Computed values

LDA gives CdZnO2 (Pmc21) (+3% uniaxial strain along [001], other dimensions held) an energy relative to the unstrained cell of 6.736 meV/atom and a uniaxial stress, positive in tension of 5.355 GPa.